DFT results

Compound; Space group; Case; Functional; Remark; Result
InZr4N3; P6_3/mmc; -; r2SCAN; -; formation energy -1.6 eV per atom
Hf3O3N2; Cm; Hf_i defect, in the growth limit that most favours this defect; r²SCAN with HSE06 band edges; -; formation energy with Fermi level in mid gap 2.56 eV
α-tungsten monoboride; -; dilute-limit Al incorporation; r2SCAN; it replaces W; "heat of solution at saturation 0.64 eV; change of volume -1.4 Å³ per solute atom"
Sr5Ta5O17(110) surface; Pnnm; terminated by O (out of SrO) over O, O, O, Ta2O2 and 2 Sr and, on the other side, terminated by O over O, SrO, O, Sr, O, TaO, TaO2, Sr (out of SrO) and Sr; r2SCAN; -; "mean surface energy 1.46 J/m²; mean tensile surface stress averaged over directions 2.0 N/m"
SrPd2Bi2(100) surface; P4/nmm; terminated by SrPd2Bi2 over SrPd2Bi2; r²SCAN+rVV10; -; surface energy 0.8 J/m²
BaSiN2; Cmce; Fe_Si defect; r²SCAN with HSE06 band edges; -; "transition level above valence band (-1/-2) 2.99 eV; transition level below conduction band (-1/-2) 1.13 eV"
Ba2CdB6O12(01-15) surface; R-3; terminated by O over O and O, from the bulk band edges; r2SCAN; -; ionization potential 6.6 eV
WSe1.767Te0.233; P6_3/mmc; random solid solution; r²SCAN+rVV10; -; "mixing energy 8.3 meV/atom; interaction parameter 0.121 eV per shared site; density 9.15 g/cm³; volume above Vegard's law 0.7 %"
LaZnIn5(100) surface; P4/mmm; terminated by a half layer of In over LaZnIn2; r2SCAN; -; tensile surface stress averaged over directions 1.2 N/m
Ba4IrO6(10-11) surface; R-3c; terminated by O over 2 Ba and, on the other side, terminated by Ba over 2 O; r2SCAN; -; "mean surface energy 0.93 J/m²; mean tensile surface stress averaged over directions 0.6 N/m"
T′-Nd2CuO4; I4/mmm; (101) surface, ending in CuO over O and, on the other side, ending in O over Nd; r2SCAN; -; "mean surface energy 1.13 J/m²; mean tensile surface stress averaged over directions 1.7 N/m"
2H-WSe2; P63/mmc; Si on Se's site, in the growth that favours it most; r²SCAN+rVV10 with HSE06 band edges; -; formation energy with Fermi level in mid gap 2.42 eV